Calculated properties

r2SCAN predicts that an O atom (neighbours Ga at 1.84 Å (which has 4 O), Ga at 1.91 Å (3 O), Ga at 2.00 Å (5 O); 3.38 Å from the defect) at an O vacancy holding one H (charge 0; as H on metal; the missing O was bonded to 3 Ga; nearest metals Ga at 1.8 Å, Ga at 2.0 Å, Ga at 2.1 Å, Ga at 3.2 Å and Ga at 3.4 Å) in a-Ga-Zn-O (cation ratio Ga:Zn = 5:1) (remark: a learned potential made the glass; it may ionize in a larger cell; this form is never the stable one in HSE06) has a Ns↑ − Ns↓ in the atom's PAW sphere of 0.008 electrons and a l = 1 projected spin population in the atom's PAW augmentation sphere of 0.042 electrons.
r2SCAN gives a Ga atom (neighbours O at 1.82, 1.84 and 1.88 Å; nearest metal Zn at 3.00 Å; 1.6 Å from the defect) with the most spin in its sphere at an O vacancy (charge +1; the missing O was bonded to 1 Ga and 2 Zn; nearest metals Ga at 1.6 Å, Zn at 2.0 Å, Zn at 2.4 Å, Ga at 2.7 Å and Ga at 2.7 Å) in a-InGaZnO4 (cooling rate 270 K/ps) (remark: a learned potential made the glass; this form is never the stable one in HSE06) a Ns↑ − Ns↓ in the atom's PAW sphere of 0.101 electrons, a l = 1 projected spin population in the atom's PAW augmentation sphere of 0.102 electrons and a d-orbital spin population in the atom's PAW sphere of 0.009 electrons.
LAK on r2SCAN geometries predicts that an In atom (neighbours O at 2.08, 2.15, 2.19, 2.23, 2.30 and 2.32 Å; nearest metal Ga at 3.17 Å; 4.19 Å from the defect) at an O vacancy (charge +1; the missing O was bonded to 1 In and 2 Zn; nearest metals Zn at 1.8 Å, In at 1.8 Å, Zn at 1.9 Å, Ga at 3.5 Å and Ga at 3.7 Å) in amorphous In-Ga-Zn oxide (In:Ga:Zn = 1:2:1) (remark: a learned potential made the glass; this form is never the stable one in HSE06) has a Ns↑ − Ns↓ in the atom's PAW sphere of 0.005 electrons, a l = 1 projected spin population in the atom's PAW augmentation sphere of 0.002 electrons and a d-orbital spin population in the atom's PAW sphere of 0.001 electrons.
r2SCAN gives a Ga atom (neighbours O at 1.83, 1.91 and 2.01 Å; nearest metal Ga at 2.72 Å; 1.63 Å from the defect) with the most spin in its sphere at an O vacancy (charge +1; the missing O was bonded to 2 Ga and 1 Zn; nearest metals Ga at 1.6 Å, Ga at 1.8 Å, Zn at 2.5 Å, Ga at 3.0 Å and Zn at 3.3 Å) in a-Ga-Zn-O (cation ratio Ga:Zn = 1:1) (remark: a learned potential made the glass; this form is never the stable one in HSE06) a Ns↑ − Ns↓ in the atom's PAW sphere of 0.108 electrons, a l = 1 projected spin population in the atom's PAW augmentation sphere of 0.092 electrons and a d-orbital spin population in the atom's PAW sphere of 0.008 electrons.
LAK on r2SCAN geometries gives a Zn atom (neighbours O at 1.90, 1.96, 1.98, 2.11 and 2.30 Å; nearest metal Ga at 2.70 Å; 5.19 Å from the defect) at an O vacancy (charge +1; the missing O was bonded to 1 In, 1 Ga and 1 Zn; nearest metals Ga at 1.7 Å, In at 2.0 Å, Zn at 2.5 Å, Ga at 3.2 Å and Ga at 3.5 Å) in amorphous In-Ga-Zn oxide (In:Ga:Zn = 1:4:1) (remark: a learned potential made the glass; this form is never the stable one in HSE06) a Ns↑ − Ns↓ in the atom's PAW sphere of 0.002 electrons, a l = 1 projected spin population in the atom's PAW augmentation sphere of 0.002 electrons and a d-orbital spin population in the atom's PAW sphere of 0.003 electrons.
LAK on r2SCAN geometries predicts that an O atom (neighbours Zn at 1.97 Å (which has 4 O), In at 2.13 Å (5 O), In at 2.25 Å (6 O), In at 2.49 Å (4 O); 2.1 Å from the defect) at an O vacancy (charge +1; the missing O was bonded to 2 In and 1 Ga; nearest metals In at 1.7 Å, Ga at 1.8 Å, In at 2.5 Å, Ga at 2.9 Å and Zn at 3.0 Å) in amorphous phase of In-Ga-Zn-O with 2:3:1 cation stoichiometry (remark: a learned potential made the glass; this form is never the stable one in HSE06) has a Ns↑ − Ns↓ in the atom's PAW sphere of 0.009 electrons and a l = 1 projected spin population in the atom's PAW augmentation sphere of 0.070 electrons.
r2SCAN gives an O atom (neighbours Ga at 1.85 Å (which has 3 O), Ga at 1.87 Å (4 O), In at 2.13 Å (5 O); 3.13 Å from the defect) at an O vacancy holding one H (charge 0; as H on metal; the missing O was bonded to 2 Ga and 1 Zn; nearest metals Ga at 1.7 Å, Ga at 1.8 Å, Zn at 2.0 Å, Ga at 3.5 Å and Zn at 3.6 Å) in amorphous phase of In-Ga-Zn-O with 1:3:2 cation stoichiometry (remark: a learned potential made the glass; this form is never the stable one in HSE06) a Ns↑ − Ns↓ in the atom's PAW sphere of 0.006 electrons and a l = 1 projected spin population in the atom's PAW augmentation sphere of 0.055 electrons.
r2SCAN gives an H atom (neighbours Zn at 1.84 Å (which has 4 O), In at 2.31 Å (5 O); nearest O at 2.17 and 2.40 Å) with the most spin in its sphere at interstitial H (charge 0; as H on metal; nearest metals Zn at 1.8 Å, In at 2.3 Å, In at 2.8 Å, Zn at 3.0 Å and Ga at 3.1 Å) in amorphous phase of In-Ga-Zn-O with 3:1:2 cation stoichiometry (remark: a learned potential made the glass; the structure isn't a minimum in HSE06; this form is never the stable one in HSE06) a Ns↑ − Ns↓ in the atom's PAW sphere of 0.266 electrons.
LAK on r2SCAN geometries gives an O atom (neighbours Ga at 1.86 Å (which has 3 O), Zn at 2.01 Å (4 O), Zn at 2.04 Å (4 O), Zn at 2.05 Å (4 O); 2.9 Å from the defect) at an O vacancy (charge +1; the missing O was bonded to 2 Ga and 1 Zn; nearest metals Ga at 1.6 Å, Zn at 2.0 Å, Ga at 2.9 Å, Zn at 3.0 Å and Ga at 3.4 Å) in a-Ga-Zn-O (cation ratio Ga:Zn = 1:5) (remark: a learned potential made the glass; this form is never the stable one in HSE06) a Ns↑ − Ns↓ in the atom's PAW sphere of 0.006 electrons and a l = 1 projected spin population in the atom's PAW augmentation sphere of 0.061 electrons.
LAK on r2SCAN geometries gives an In atom (neighbours O at 2.11, 2.12, 2.15, 2.16, 2.21 and 2.43 Å; nearest metal Ga at 2.94 Å; 4.99 Å from the defect) at an O vacancy (charge +1; the missing O was bonded to 1 In and 2 Ga; nearest metals Ga at 1.7 Å, In at 1.9 Å, Ga at 2.6 Å, Ga at 3.3 Å and In at 3.4 Å) in a-In-Ga-O (cation ratio In:Ga = 1:1) (remark: a learned potential made the glass; this form is never the stable one in HSE06) a Ns↑ − Ns↓ in the atom's PAW sphere of 0.002 electrons, a l = 1 projected spin population in the atom's PAW augmentation sphere of 0.001 electrons and a d-orbital spin population in the atom's PAW sphere of 0.001 electrons.
LAK on r2SCAN geometries predicts that an O atom (neighbours Ga at 1.84 Å (which has 4 O), Ga at 1.84 Å (3 O), In at 2.19 Å (6 O); 2.59 Å from the defect) at an O vacancy (charge +1; the missing O was bonded to 3 Ga; nearest metals Ga at 1.7 Å, Ga at 1.8 Å, Ga at 2.3 Å, Ga at 2.7 Å and Ga at 3.4 Å) in a-In-Ga-O (cation ratio In:Ga = 1:5) (remark: a learned potential made the glass; the structure isn't a minimum in HSE06; this form is never the stable one in HSE06) has a Ns↑ − Ns↓ in the atom's PAW sphere of 0.006 electrons and a l = 1 projected spin population in the atom's PAW augmentation sphere of 0.062 electrons.
HSE06 on r2SCAN geometries gives an O atom (neighbours Zn at 2.05 Å (which has 5 O), Zn at 2.05 Å (4 O), In at 2.15 Å (5 O), In at 2.22 Å (4 O); 2.39 Å from the defect) at an O vacancy (charge +1; the missing O was bonded to 2 In and 2 Zn; nearest metals In at 1.7 Å, Zn at 2.0 Å, Zn at 2.3 Å, Ga at 3.0 Å and In at 3.1 Å) in amorphous phase of In-Ga-Zn-O with 1:1:4 cation stoichiometry (remark: a learned potential made the glass; this form is never the stable one in HSE06) a Ns↑ − Ns↓ in the atom's PAW sphere of 0.005 electrons and a l = 1 projected spin population in the atom's PAW augmentation sphere of 0.055 electrons.